Simulation summary

According to DFT-r2SCAN, ordered ZnSn0.5Ge0.5P2 (I-4) has a rate of change of the band gap with pressure of 25.0 meV/GPa, a calculated V(dE_g/dV) of -1.97 eV and a bulk modulus of 78.6 GPa.
At the DFT-r2SCAN level, Ca3 Na2 O16 Si6 (P-1) shows a rate of change of the band gap with pressure of 24.1 meV/GPa, a calculated V(dE_g/dV) of -1.71 eV, a calculated logarithmic volume derivative of the minimum direct bandgap of -2.67 eV and a bulk modulus of 71.1 GPa.
At the r²SCAN+rVV10 level, C8H12BrNO3 (P1) shows a rate of change of the band gap with pressure of -65.5 meV/GPa, a calculated V(dE_g/dV) of 0.75 eV, a calculated logarithmic volume derivative of the minimum direct bandgap of 0.65 eV and a bulk modulus of 11.5 GPa.
At the DFT-r2SCAN level, Au1 O6 Pd1 Te1 (C2/c) shows a rate of change of the band gap with pressure of 2.7 meV/GPa, a calculated V(dE_g/dV) of -0.29 eV, a calculated logarithmic volume derivative of the minimum direct bandgap of -0.64 eV, a logarithmic derivative of the magnetic moment with respect to volume of 0.22 and a bulk modulus of 106 GPa.
According to DFT-r2SCAN, Ba5 Br2 O9 Ru2 (P63/mmc) has a rate of change of the band gap with pressure of -10.9 meV/GPa, a calculated V(dE_g/dV) of 0.55 eV, a calculated logarithmic volume derivative of the minimum direct bandgap of 0.52 eV, a logarithmic derivative of the magnetic moment with respect to volume of 0.11 and a bulk modulus of 50.9 GPa.
According to r²SCAN+rVV10, Gd1 K1 Te4 (P4/nbm) has a rate of change of the band gap with pressure of -19.2 meV/GPa, a calculated V(dE_g/dV) of 0.54 eV, a calculated logarithmic volume derivative of the minimum direct bandgap of 1.13 eV, a logarithmic derivative of the magnetic moment with respect to volume of 0.01 and a bulk modulus of 27.9 GPa.
At the r²SCAN+rVV10 level, Hg1 Mg2 Te3 (Cc) shows a rate of change of the band gap with pressure of 93.6 meV/GPa, a calculated V(dE_g/dV) of -3.73 eV, a calculated logarithmic volume derivative of the minimum direct bandgap of -3.73 eV and a bulk modulus of 39.8 GPa.
According to DFT-r2SCAN, ordered GaSb0.125As0.875 (F-43m) has a rate of change of the band gap with pressure of 91.2 meV/GPa, a calculated V(dE_g/dV) of -6.31 eV and a bulk modulus of 69.2 GPa.